Calculated properties

crystal, system, method, remark, local s spin magnetization inside the PAW sphere [electrons], p spin population ρ_p inside the atom's PAW sphere [electrons], d component of the site-projected spin magnetisation (PAW sphere) [electrons]
a-In-Zn-O (cation ratio In:Zn = 5:1), "In atom (neighbours O at 2.04, 2.04, 2.05 and 2.06 Å; H at 2.10 Å; nearest metal Zn at 3.10 Å; 2.1 Å from the defect) at interstitial H (charge 0; as H on metal; nearest metals Zn at 1.7 Å, In at 2.1 Å, In at 3.0 Å, In at 3.1 Å and In at 3.2 Å)", DFT-r2SCAN, a learned potential made the glass; the structure isn't a minimum in HSE06; this form is never the stable one in HSE06, -0.007, -0.006, 0.008
amorphous oxide with a metal composition of In:Ga:Zn = 3:1:1, "In atom (neighbours O at 2.13, 2.14, 2.15, 2.18, 2.31 and 2.31 Å; nearest metal In at 3.19 Å; 4.79 Å from the defect) at an O vacancy (charge +1; the missing O was bonded to 4 In; nearest metals In at 1.9 Å, In at 2.1 Å, In at 2.3 Å, In at 2.8 Å and Zn at 3.8 Å)", LAK on r2SCAN geometries, a learned potential made the glass; the structure isn't a minimum in HSE06; this form is never the stable one in HSE06, 0.002, 0.001, 0.001